DFT results

amorphous InGaZnO4 of low density (5.53 g/cm³), O atom (neighbours Ga at 1.77 Å (which has 3 O), In at 2.18 Å (5 O), In at 2.21 Å (5 O); 2.66 Å from the defect) at an O vacancy (charge +2; the missing O was bonded to 1 In, 1 Ga and 2 Zn; nearest metals Ga at 2.4 Å, In at 2.5 Å, Zn at 2.5 Å, Zn at 2.8 Å and Ga at 3.2 Å), 1 eV broadening, energy scale calibrated to ZnO's measured peak; r²SCAN with a full core hole (remark: such values missed their lab check; a learned potential made the glass); photon energy at which the O K-edge absorption cross section first reaches 0.25 Mb 531.03 eV; normalized first moment of the O K-edge XAS spectrum over 528–548 eV 538.28 eV; O K-edge XAS peak position (1st of 4 peaks) 532.5 eV; energy of the 2nd of 4 peaks in the O K-edge XANES 538.2 eV; O K-edge absorption peak energy (3rd of 4 peaks) 540.6 eV; O K-edge XANES peak energy (peak 4 of 4) 545.8 eV
amorphous In-Ga-Zn oxide (In:Ga:Zn = 2:3:1), O atom (neighbours Ga at 1.84 Å (which has 4 O), Ga at 2.05 Å (5 O), Zn at 2.14 Å (5 O), Zn at 2.34 Å (4 O)), defect-free, quenched sample 3, 1 eV broadening, energy scale calibrated to ZnO's measured peak; LAK with a full core hole on r²SCAN geometries (remark: such values missed their lab check; a learned potential made the glass); photon energy at which the O K-edge absorption cross section first reaches 0.25 Mb 532.07 eV; normalized first moment of the O K-edge XAS spectrum over 528–548 eV 538.32 eV; O K-edge XAS peak position (1st of 2 peaks) 534.3 eV; energy of the 2nd of 2 peaks in the O K-edge XANES 541.3 eV